the reaction Ru(acac)3* → Ru(CH3C(O)CHC(CH2)O)(acac)2* + H* on Ru(10-15) precovered with 5.9 Si per nm², 1.69 nm² cell, acac: acetylacetonate
functional: optB88-vdW//rev-vdW-DF2
remark: the same calculation in rev-vdW-DF2 missed its lab check on clean surfaces' barriers
activation barrier relative to the adsorbed reactant: 0.38 eV
TS energy vs. gas-phase reactant: -1.62 eV

cyclo[CH(CH2CH3)CH2CH2CH2CH2]* → cyclo[C(CH2CH3)CH2CH2CH2CH2]* + H* on Ir(100)
functional: rev-vdW-DF2
remark: this method missed its lab check
activation barrier relative to the adsorbed reactant: 0.66 eV
TS energy vs. gas-phase reactant: -0.26 eV

the reaction Rh(cod)(Cp)* → Rh(cyclo[CH2CH2CHCHCH2CHCHCH])(Cp)* + H* on Rh(211) precovered with 1.1 (Cp) per nm², 1.78 nm² cell, cod: 1,5-cyclooctadiene
functional: RPBE//rev-vdW-DF2
remark: an adsorbate's ring lies on the surface, and has nearly left its metal; the reactant is unbound in this method, so this means little
activation barrier relative to the adsorbed reactant: 0.60 eV